HSE06 run on Ru6Ge2Si (P-62m) finished: volume = 13.3 Å³ per atom
r²SCAN+D4 run on RbCuCl3 (I4/mmm) finished: calculated gap between filled and empty levels = 0.000 eV
HSE06 run on HfMoN2 (P-6m2) finished: density of states within about 0.4 eV of the Fermi level = 0.320 states/eV per atom
HSE06 run on AlZnSbTe (R3m, rhombohedral), (112̄0)-oriented surface, 8.7 Å thick film finished: surface energy = 0.44 J/m²